First-principles data

PBEsol with a finer k-mesh on r2SCAN+rVV10 geometries predicts that a shorted capacitor of wurtzite Al0.67Sc0.33N (0001) between Ti-ended TiN(111) electrodes (8 cation planes thick, ordered alloy with zigzag chains of the rarer cation, rock-salt TiN strained to fit the film, abrupt single-domain model, with 1/3 N removed and 1/3 O added for each outermost cation at its top interface, polarized toward the top interface) (remark: not checked against measurements; the electrode is strained by up to 5.6%; includes any change in the interface's reconstruction) has an energy of replacing N at the stoichiometric interface, relative to N2 and O2 at 0 K, uncorrected of -3.04 eV per N replaced.